Calculated properties

Q: What does HSE06 ΔSCF on r2SCAN+rVV10 geometries give for a surface O atom (bonded to 2 Hf, and to Hf of the adsorbate; 0.6 Å below the adsorbate-free surface's top heavy atom) beside the adsorbed product of the step O-H* + HfCl4 → O-HfCl3* + HCl on OH-terminated m-HfO2(-111) (terminal OH: 2.3 nm⁻², bridging OH: 2.3 nm⁻²) (θ = 0.76 nm⁻²) (remark: its lab check passed, but had no case like this; the product may have lower forms)?
A: The core-level O 1s binding energy (from the vacuum level of the adsorbate-free surface, calibrated to one measured line) is 535.06 eV and the core-level O 1s binding-energy shift (relative to the substrate's own line) is -0.13 eV.